Calculated properties

When Hf4Zr3Ti (space group Pmn21) is calculated with SevenNet-l3i5 (machine-learned potential), the isotropic shear modulus μ (Hill approximation) is 23.32 GPa, the VRH Young's modulus is 64.89 GPa, the Poisson's ratio (Voigt–Reuss–Hill average) is 0.391, the aggregate compressional wave velocity VP is 3.676 km s⁻¹, the polycrystalline shear wave velocity is 1.553 km s⁻¹ and the elastic Debye temperature θD is 185.9 K.
We ran DFT-HSE06 on Pb substituting for Ag in Sr3CaAg4 (space group P4/mmm) (1 in 16) and found that its substitutional energy is -1.05 eV.
We ran DFT-PBEsol on Ba2Ag (space group P-3m1) and found that its elastic stiffness c33 is 15.67 GPa, its elastic stiffness c44 is 4.74 GPa, its Poisson's ratio (Voigt–Reuss–Hill average) is 0.312, its aggregate compressional wave velocity VP is 2.015 km s⁻¹, its polycrystalline shear wave velocity is 1.053 km s⁻¹ and its elastic Debye temperature θD is 96.09 K.
We ran r2SCAN+rVV10 on a thin film exposing the (0001) face of Ag3Sn (about 7 Å thick, with Bi for the outermost Sn) (remark: doubtful) and found that its average DOS within approximately ±0.2 eV of the Fermi level is 0.298 states/eV per atom.